Calculated properties

RPBE ΔSCF on r²SCAN+rVV10 geometries run on clean Co(0001), surface Co atom (bonded to 9 Co, and to 2 C of the adsorbate; 0.1 Å above the adsorbate-free surface's top heavy atom; one of 2 alike) beside intact adsorbed Pt(MeCp)Me3, adsorbate coverage of 1.19 per nm² (remark: its lab check passed, but had no case like this; at best metastable, as a reacted form is lower; about the mean of a spin-split line) finished: Co 2p3/2 chemical shift referenced to the substrate's own Co 2p3/2 line = -0.16 eV